Calculated properties

AlN(10-10), with one NH2 on each top Al and one H on each top N, reaction N-H* + Ti(NMe2)4 → N-Ti(NMe2)3* + HNMe2 (first ligand exchange), 0.93 nm² cell / HSE06-D3(BJ)//r2SCAN+rVV10 (remark: not checked against measurements) / adsorption energy before reaction (negative if bound) -0.97 eV / reaction energy (from the separated reactants to the separated products, at the best site found) -0.64 eV
pristine InP(110) surface, etch step CH2F2(g) → CH2F (on 1 P) + F (on 1 In) (CH2F2 breaking its C-F bond), 1.47 nm² cell / HSE06-D3(BJ)//r2SCAN+rVV10 (remark: not checked against measurements) / adsorption energy before reaction (negative if bound) -0.36 eV / reaction energy (from the separated reactants to the product) -1.02 eV
Si(111), with one F on each top Si atom, etch step ClF(g) → Cl (on the site's own Si) + F (on the site's own Si), with the surface's Si-Si (the named bond) and Si-F parted, and Si-F formed (the first reaction of ClF near the Si-Si back bond of (*Si)3SiF), 1.15 nm² cell / HSE06-D3(BJ)//r2SCAN+rVV10 with a CCSD(T) cluster correction (remark: not checked against measurements) / adsorption energy before reaction (negative if bound) -0.08 eV / reaction energy (from the separated reactants to the product) -3.86 eV
Ge(111) with one H bonded to every outermost Ge atom, etch step I(g) → I (on its neighbour Ge), with the surface's Ge-Ge parted (the first reaction of I• near the Ge-Ge back bond of (*Ge)GeI3; once the site has reacted with 2 HI), 1.25 nm² cell / RPBE//r2SCAN+rVV10 (remark: not checked against measurements; without the halogen atom's spin-orbit coupling) / adsorption energy before reaction (negative if bound) -0.23 eV
pristine anatase TiO2(001), etch step CH3F(g) → CH3 (on 1 O) + F (on 1 Ti), with the surface's Ti-O parted (CH3F breaking its C-F bond), 1.28 nm² cell / r2SCAN+rVV10 (remark: not checked against measurements; the surface is metastable, as it has a lower form) / adsorption energy before reaction (negative if bound) -0.71 eV / reaction energy (from the separated reactants to the product) -2.58 eV
β-Si3N4(0001) with 6.0 F and 6.0 NH per nm², etch step (*N)SiF3 + H2O(g) → *NH + SiF3(OH)(g) (H2O breaking the last Si-N back bond; once the site has reacted with 2 HF), 1.50 nm² cell / HSE06-D3(BJ)//r2SCAN+rVV10 with a CCSD(T) cluster correction (remark: not checked against measurements) / adsorption energy before reaction (negative if bound) -0.43 eV / reaction energy (from the separated reactants to the separated products) -0.44 eV / reaction energy (from the separated reactants to the adsorbed products, before desorption) -0.71 eV / desorption energy of the gaseous product 0.27 eV
hydroxylated α-cristobalite SiO2(101) (single silanols, 4.9 OH/nm²), reaction Ga-O-H* + SiMe3(NMe2) → Ga-O-SiMe3* + HNMe2 (next cycle's ligand exchange; following O-H* + GaMe3 → O-GaMe2* + CH4 and then O-GaMe2* + H2O → O-GaMe(OH)* + CH4 and then O-GaMe(OH)* + H2O → O-Ga(OH)2* + CH4; the grafted Ga is bonded to one O and one OH of the surface), 1.63 nm² cell / r2SCAN+rVV10 (remark: not checked against measurements; includes a rearrangement of the surface; the starting surface has a lower form) / adsorption energy before reaction (negative if bound) -1.45 eV
fivefold site of GaF3(01-12), ligand transfer F* + Ga(NMe2)3 → NMe2* + GaF(NMe2)2, which hands NMe2 to a top Ga atom (originally bonded to 5 F), 2.01 nm² cell / HSE06-D3(BJ)//r2SCAN+rVV10 (remark: not checked against measurements) / adsorption energy before reaction (negative if bound) -3.15 eV / reaction energy (from the separated reactants to the adsorbed products, before desorption) -2.51 eV
InAs(001)-β2(2×4), clean, reaction AsH2C(CH3)3(g) → AsHC(CH3)3* + H* (dissociative adsorption; AsHC(CH3)3 goes to the In atom and H to the As atom) at a threefold atom at the trench's edge and the dimer atom that it bears (bare In and bare As), 2.96 nm² cell / HSE06-D3(BJ)//r2SCAN+rVV10 (remark: not checked against measurements) / adsorption energy before reaction (negative if bound) -1.28 eV / reaction energy (from the separated reactants to the product) -1.19 eV
amorphous HfO2 with 6.7 OH per nm², reaction O-Zr(C5H5)(NMe2)2* + H2O → O-Zr(C5H5)(NMe2)(OH)* + HNMe2 (co-reactant's ligand exchange; following O-H* + ZrCp(NMe2)3 → O-Zr(C5H5)(NMe2)2* + HNMe2; the grafted Zr is bonded to one O and one OH of the surface), 1.19 nm² cell / HSE06-D3(BJ)//r2SCAN+rVV10 (remark: not checked against measurements; one patch of a glass that a learned potential made) / adsorption energy before reaction (negative if bound) -0.80 eV / reaction energy (from the separated reactants to the separated products) -0.40 eV / reaction energy (from the separated reactants to the separated products, at the best site found) -0.82 eV / reaction energy (from the separated reactants to the adsorbed products, before desorption) -0.45 eV / desorption energy of the gaseous product 0.06 eV
(100) surface of Si0.5Ge0.5 in the 2×1 reconstruction with one H at each end of every dimer, etch step (*Ge)(*Si)(*SiH)GeH + H2O(g) → (*Ge)(*Si)GeH(OH) + *SiH2 (H2O breaking the Ge-Si dimer bond), at the Ge that starts bonded to H at 1.54, Si at 2.40, Si at 2.46 and Ge at 2.44 Å, whose 2.46 Å bond breaks, 1.22 nm² cell / RPBE//r2SCAN+rVV10 (remark: not checked against measurements; one random arrangement of the alloy) / adsorption energy before reaction (negative if bound) 0.13 eV / reaction energy (from the separated reactants to the product) 0.33 eV
hydroxylated ZrO2(001) of the monoclinic phase, with 7.5 bridging OH groups per nm², reaction O-H* + InMe3 → O-InMe2* + CH4 (first ligand exchange), 1.07 nm² cell / r2SCAN+rVV10 (remark: not checked against measurements) / adsorption energy before reaction (negative if bound) -1.17 eV / reaction energy (from the separated reactants to the separated products) -2.08 eV / reaction energy (from the separated reactants to the separated products, at the best site found) -2.16 eV / reaction energy (from the separated reactants to the adsorbed products, before desorption) -2.33 eV / desorption energy of the gaseous product 0.26 eV
NH2/H-terminated GaN(10-10) (one NH2 per surface Ga, one H per surface N), reaction N-H* + Ti(NMe2)4 → N-Ti(NMe2)3* + HNMe2 (first ligand exchange), 0.99 nm² cell / RPBE//r2SCAN+rVV10 (remark: not checked against measurements) / adsorption energy before reaction (negative if bound) 1.37 eV / reaction energy (from the separated reactants to the separated products) 0.73 eV / reaction energy (from the separated reactants to the adsorbed products, before desorption) 2.13 eV
bare Ni(100) surface, etch step SF6(g) → 2 F (each on 2 Ni) + SF4 (on 2 Ni), where the SF4 is held only through its F, with no bond from its S to the surface (SF6 breaking its S-F bond), 0.96 nm² cell / RPBE//r2SCAN+rVV10 (remark: not checked against measurements) / adsorption energy before reaction (negative if bound) 0.18 eV / reaction energy (from the separated reactants to the product) -1.70 eV
otherwise bare GaAs(110), reaction AsH2C(CH3)3(g) + Cl* → AsHC(CH3)3* + HCl(g) (exchange with a surface group; the molecule's H atom bonds to the surface group's Cl atom, and the rest of the molecule stays on the surface) at a surface Ga atom, a neighbouring As bears H, 1.35 nm² cell / RPBE//r2SCAN+rVV10 (remark: not checked against measurements) / adsorption energy before reaction (negative if bound) -0.11 eV / reaction energy (from the separated reactants to the separated products) 1.10 eV
hydroxylated α-Al2O3(0001) with 15.3 bridging OH per nm², reaction O-SiH3* + H2O → O-SiH2(OH)* + H2 (co-reactant's ligand exchange; following O-H* + SiH3(NiPr2) → O-SiH3* + HNiPr2; the grafted Si is bonded to one O of the surface), 1.37 nm² cell / rev-vdW-DF2//r2SCAN+rVV10 (remark: not checked against measurements) / adsorption energy before reaction (negative if bound) -0.63 eV / reaction energy (from the separated reactants to the separated products) -1.15 eV / reaction energy (from the separated reactants to the adsorbed products, before desorption) -1.23 eV / desorption energy of the gaseous product 0.08 eV